First-principles data

HSE run on Pt6Sr2Si (space group C2/m), +3% axial strain along [100] at fixed cross-section finished: calculated bandgap energy = 0.00 eV